DFT results

We ran HISS on a pair made of silicon on the carbon site and a magnesium substitutional on silicon in 4H-SiC (on the hexagonal site of Si and the quasi-cubic site of C, net spin 2 μB at charge +2 and 1 μB at charge +1, in a metastable form at charge +2) (remark: it has rearranged away from the named sites; one charge is never the lowest (negative U)) and found that its total mass-weighted distortion ΔQ (+2/+1) is 2.54 amu^½ Å and its maximum atomic displacement between charge states +2 and +1 is 0.35 Å. We ran DFT-r2SCAN on C in place of O with additional H near the interface of amorphous SiO₂ atop amorphous InGaZnO₄ in model 2 (1.9 Å into the amorphous InGaZnO4 from interface 1) (remark: one site in one model; one charge is only metastable; the glass itself may hold the carrier; its depth differs with its charge; the same calculation in HSE06 missed its lab check) and found that its +1/0 CTL referenced to the VBM of amorphous InGaZnO₄ is 1.87 eV. We ran r2SCAN+rVV10 on the reaction O-H* + Cu(dmap)2 → O-Cu(dmap)* + Hdmap (first ligand exchange; dmap = 1-dimethylamino-2-propoxo) on hydroxylated α-Al2O3(0001), with 15.3 bridging OH per nm² (1.37 nm² cell) (remark: this method missed its lab check on barriers; a higher saddle may lie on the way) and found that its activation barrier relative to the adsorbed state is 1.11 eV, its ΔETS with reactants at infinite separation as reference is -0.58 eV, its backward barrier from the adsorbed products is 0.09 eV and its max(Ej − Ei) over all states i and later states j of the reaction path, including the desorbed state is 1.86 eV. We ran harmonic transition-state theory on r2SCAN+rVV10//rev-vdW-DF2 on SiC(CH₃)(NCH₃)₂* decomposition to Me-amd* and Si* over Ni(111) (Me-amd: N,N'-dimethylacetamidinate) (remark: the same calculation in rev-vdW-DF2 missed its lab check on barriers; the saddle has no imaginary mode on a rigid slab) and found that its 200 °C forward rate constant, log10(k/s⁻¹) is 12.4, its 300 °C forward rate constant, log10(k/s⁻¹) is 12.5, its 400 °C forward rate constant, log10(k/s⁻¹) is 12.6 and its log10 kb (s⁻¹ per site, unit coverages) at 300 °C is -3.7. We ran ωB97M-V/SMD//B3LYP-D4 on the aqueous cleavage of the Si-N bond of SiF3-N(CH3)2 (a cluster model of SiCN) by acid hydrolysis with H3O⁺ (3 further explicit waters, etchant at 1 mol/L, associative path) (remark: this method missed its lab check; the change with temperature is unreliable; ωB97M-V's Si-N barriers are far below those from measured etch rates) and found that its ΔG‡(80 °C, largest rise from reactants or any earlier minimum, incl. off-path) is 59.1 kJ/mol, its log10 k (Eyring, per bond, k in s⁻¹, 80 °C, 1 M etchant) is 4.1, its ΔG‡(160 °C, largest rise from reactants or any earlier minimum, incl. off-path) is 71.2 kJ/mol and its log10 k (Eyring, per bond, k in s⁻¹, 160 °C, 1 M etchant) is 4.4. When the reaction InCH3(g) → InCH3* (adsorption of a growth species) on bare GaAs(110) (1.35 nm² cell) is calculated with RPBE//r2SCAN+rVV10 (remark: not checked against measurements), the E_ads (negative for exothermic adsorption) is -1.09 eV. When the gas-phase ion-pair formation e⁻ + V(NMe2)2 → V(NMe2)⁻ + NMe2⁺ (rearranged) + e⁻ is calculated with B2GP-PLYP-D3(BJ)//ωB97X-D3(BJ) (remark: not checked against measurements), the thermochemical threshold at 0 K is 8.44 eV. When a hydroxyl's O at interstitial H (charge +1) in amorphous Ga-Zn oxide (Ga:Zn = 1:2) is calculated with LAK with a full core hole on r2SCAN geometries (remark: such values missed their lab check; a learned potential made the glass; most sites include a lasting rearrangement of the glass), the O K-edge XAS centroid (528–548 eV, 1 eV broadening, calibrated to the measured ZnO peak), averaged over the 7 sites bonded to 1 Ga and 1 Zn is 539.47 eV, the O K-edge XAS centroid (528–548 eV, 1 eV broadening, calibrated to the measured ZnO peak), averaged over the 6 sites bonded to 1 Ga and 2 Zn is 539.58 eV, the spectral center of mass of the oxygen K-edge XAS within 528–548 eV, after 1 eV broadening and alignment to the measured ZnO peak, mean over the 3 oxygen sites 2-fold coordinated by zinc is 539.45 eV, the spectral center of mass of the oxygen K-edge XAS within 528–548 eV, after 1 eV broadening and alignment to the measured ZnO peak, mean over the 9 oxygen sites 3-fold coordinated by zinc is 539.30 eV, the mean change in the oxygen K-edge X-ray absorption onset energy of the same atom on introducing the defect (27 sites) is 1.81 eV and the O K-edge absorption onset shift relative to the same atom without the defect, minimum over 27 sites is 1.13 eV. When the band of the skeletal bend at N bonded to Al and two C (mixed with the motion of the slab's own bonds; Al-N stretch of N bonded to Al and two C; one mode per cell) at the reacting site after the step Hf(NMe2)4 → Hf(NMe2)3* + NMe2* on clean Al(111) surface (1.1 nm² cell) is calculated with r2SCAN+rVV10 (remark: not checked against measurements; the product may have lower forms), the out-of-plane IR intensity per cell is 0.7 km/mol. We ran rev-vdW-DF2 on the band of the twist of NH2 bonded to two Mo (mixed with the wag of NH2 bonded to two Mo; the higher in wavenumber of 2 such; one mode per cell) at the reacting site after the step N2H4 → NH2* + NH2* (N2H4 dissociates at its N-N bond) on clean Mo(110) surface (1.1 nm² cell) (remark: not checked against measurements; the product may have lower forms) and found that its out-of-plane IR intensity per cell is 0.0 km/mol. We ran optB86b-vdW on r2SCAN geometries on a calcium substitutional on silicon in hexagonal NbSi₂ [P6₂22] (rich limits set by the pure elements or spontaneous vacancies, ignoring other compounds) (remark: not checked against measurements) and found that its solution energy of Ca under Nb-rich conditions, relative to bulk Ca is 2.21 eV and its solution energy of Ca under Si-rich conditions, relative to bulk Ca is 3.01 eV. We ran RPBE//r2SCAN+rVV10 on the etch step *TiI2 + *I → TiI3(g) (the Ti is an adatom, and takes I from the terrace) on Ti(0001) at a terrace loading of 3.4 I/nm² (1.19 nm² cell) (remark: not checked against measurements; its electronic state is in doubt; r2SCAN+rVV10's magnetism here may be an artefact) and found that its energy change to the adsorbed product in its lowest-energy binding mode found is -0.01 eV. We ran r2SCAN on r2SCAN+rVV10 geometries on intact adsorbed BH3 on clean (100) surface of TiN (coverage 0.86 per nm²) and found that its post-adsorption work function φ is 3.07 eV. When an O vacancy with added F near the interface of amorphous Al2O3 on SnO(001) (1.1 Å into the amorphous Al2O3 from interface 1) is calculated with HSE06+D3(BJ) (remark: one site in one model; not checked against measurements), the fluorine binding energy relative to the interstitial 5.2 Å inside amorphous Al₂O₃, with the Fermi level at the SnO valence band maximum (positive if bound) is 3.31 eV, the EB for F relative to F_i 5.2 Å into a-Al₂O₃ (EF at SnO midgap, EB > 0 bound) is 3.07 eV and the F binding energy, EF at the bottom of the SnO conduction band, reference interstitial F 5.2 Å into amorphous Al₂O₃, positive when bound is 2.82 eV. We ran DFT-HSE06 on a pair made of a scandium substitutional on aluminum and a carbon substitutional on nitrogen in wurtzite AlN [P6₃mc] (in its lowest form at each charge) (remark: a doubtful electronic state; not checked against measurements) and found that its ΔE_form at ε_vol = -1.5% (hydrostatic), q = +3, EF at VBM is 292 meV, its ΔE_form at ε_vol = +1.5% (hydrostatic), q = +3, EF at VBM is -295 meV, its strain-induced shift in formation energy under -2% in-plane biaxial strain on (001), q = +3, EF = E_VBM is 236 meV, its strain-induced shift in formation energy under +2% in-plane biaxial strain on (001), q = +3, EF = E_VBM is -318 meV, its ΔE_form (-1% strain, uniaxial stress ∥ [100], q = +3, EF at VBM, most stable orientation) is -19 meV and its ΔE_form (+1% strain, uniaxial stress ∥ [100], q = +3, EF at VBM, most stable orientation) is -75 meV. We ran DFT-HSE06 on C at an interstitial site near the interface between (0001)-oriented 4H-SiC and its Al₂O₃ overlayer (5.4 Å into the 4H-SiC from interface 2, the C face, (000-1), of 4H-SiC against Al2O3, bonded to 1 C + 2 Si at charge +2, bonded to 4 Si at charge -2) (remark: one site in one model) and found that its total spin magnetisation in charge state +1 is 1 μ_B, its d_min of the C atom (bond to C, q = +1) is 1.304 Å, its intrinsic atomic orbital charge, C atom, q = +1 is -0.54 e and its maximum on-site spin moment from Hirshfeld partitioning, on C, charge state +1 is 0.45 μ_B. When the band of the bend of OH bonded to Hf and In (the lower in wavenumber of 2 such; one mode per cell) at the reacting site after the step O-H* + InMe3 → O-InMe2* + CH4 on hydroxyl-terminated monoclinic HfO₂(1̄11) with 2.3 terminal and 2.3 bridged OH per nm² (1.3 nm² cell) is calculated with DFT-PBEsol (remark: such values missed their lab check in r2SCAN+rVV10; another conformer than in r2SCAN+rVV10; noisy force constants; the product may have lower forms), the vibrational frequency in the harmonic approximation is 581 1/cm. We ran HSE06 on r2SCAN geometries on a Zn atom (bonded to 4 O at 1.89 to 2.03 Å) in amorphous 1:3:6 indium-gallium-zinc oxide (defect-free, quenched sample 6) (remark: such values missed their lab check; a learned potential made the glass) and found that its C_Q(⁶⁷Zn) is 20.7 MHz. We ran rev-vdW-DF2 on NiCp2 adsorbed on Ni/Si-terminated NiSi(111) precovered with 3.9 I per nm² (1.54 nm² cell) (remark: this method missed its lab check on clean surfaces) and found that its adsorption energy ΔE_ads (exothermic negative) is -1.46 eV and its adsorption energy relative to that on the clean surface (positive = destabilized) is 0.44 eV. We ran r2SCAN ΔSCF on r2SCAN+rVV10 geometries on an N atom (in C5H14NOSn; bonded to 2 C and Sn, and to Ga of the surface) of the adsorbed product of the step O-Sn(iPr)(NMe2)2* + H2O → O-Sn(iPr)(NMe2)(OH)* + HNMe2 (earlier: Sn(iPr)(NMe2)3 binds at O-H and loses NMe2 as HNMe2) on amorphous InGaZnO4 with 6.9 OH per nm² (coverage 0.86 per nm²) (remark: its lab check passed, but had no case like this; one small patch, and a learned potential made the glass; the surface is metastable, as it has a lower form; the product may have lower forms) and found that its N 1s BE (vs. E_vac of the adsorbate-free surface, one-point calibration to experiment) is 403.73 eV. We ran ωB97M-V/C-PCM//B3LYP-D4 with no outer waters and a literature proton hydration energy on the dissociation of [Ru(CH₃N₅)₂(OH)₂(H₂O)₂]⁺ into [Ru(CH₂N₅)(CH₃N₅)(OH)₂(H₂O)₂] and H⁺ in aqueous solution (ligand, in any protonation state: 5-aminotetrazolate) (remark: the same calculation in ωB97M-V/SMD missed its lab check) and found that its dissociation constant (pKa, 25 °C) is 4.6. When a 180°-rotated stack of monolayer MgCl₂ on monolayer HfS₂ with its registry midway between AbC AcB and AbC BaC (sites lettered from the bottom, anions in capitals, strained to a common lattice) is calculated with rev-vdW-DF2 (remark: not checked against measurements), the total energy relative to the AbC AcB stacking is 13.92 meV per unit cell, the spacing of the atomic planes bounding the van der Waals gap is 3.177 Å and the dipole potential step (upper vacuum relative to lower vacuum) is 90.1 mV. We ran DFT-r2SCAN on an O atom (bonded to 3 In and 1 Zn; 3.53 Å from the defect) at an O vacancy holding two H (charge +2; as one H on metal and a hydroxyl; the missing O was bonded to 3 In and 1 Zn; nearest metals Zn at 1.7 Å, In at 2.0 Å, In at 2.6 Å, In at 3.0 Å and In at 3.6 Å) in amorphous In-Zn oxide (In:Zn = 1:3) (remark: not checked against measurements; a learned potential made the glass; without the cell's charged background, about 0.2 eV higher per unit of positive charge; with the core hole its sign may differ) and found that its initial-state O 1s binding energy relative to the average for oxygen in the defect-free film is 0.04 eV and its O 1s BE shift (initial state only, same atom, defective minus pristine) is -0.05 eV. We ran DD-r2SCAN on P on Si's site next to S on O's site in alpha-quartz SiO2 [P3221] (in its lowest form at each charge) (remark: not checked against measurements) and found that its V_rel (q = -1, EF = VBM) is 38.8 Å3, its ΔV_rel (q = -1, EF = EC) is 18.1 Å3, its formation energy shift per percent of tensile biaxial (001) strain, q = -1, at EF = EV is -138 meV/%, its strain sensitivity of the defect formation energy under [100] uniaxial tensile stress, signed minimum over orientations (q = -1, Fermi level at VBM) is -79 meV/% and its max. dE_f/dε over orientations (uniaxial stress ∥ [100], tensile ε > 0, q = -1, EF = E_VBM) is -49 meV/%.